DFT results

With HISS, we obtain for a lutetium atom occupying an yttrium lattice site (Lu_{Y}) in Y2CoIn8 (space group Cmmm, No. 65) (site fraction 1/6) an average DOS within approximately ±0.4 eV of the Fermi level of 0.311 states/eV per atom. Calculations on a neutral Hf vacancy in MgHf4N5 (space group I4/m) (30-atom cell) with r2SCAN meta-GGA yield an average DOS within approximately ±0.4 eV of the Fermi level of 0.163 states/eV per atom.